Computed values

baddeleyite-type HfO$_{2}$, (Vac$_{\mathrm{O}}$ + Vac$_{\mathrm{O}}$) complex, charge -3, spin 1/2, on the O site with 4 Hf at a mean 2.20 Å and the O site with 4 Hf at a mean 2.20 Å, about Ci symmetry, nucleus: Hf with 7 O at 2.06 to 2.26 Å, 3.37 Å from the atom with the most spin, mean of 2 alike; hybrid DFT (HSE06) (remark: hardly checked against measurements for such a metal; the orbital term is left out, and may be large; the isotropic part lacks core polarization); principal ¹⁷⁷Hf hyperfine value (smallest in size): 10.8 MHz; principal ¹⁷⁷Hf hyperfine value (middle in size): 11.2 MHz; principal ¹⁷⁷Hf hyperfine value (largest in size): 11.5 MHz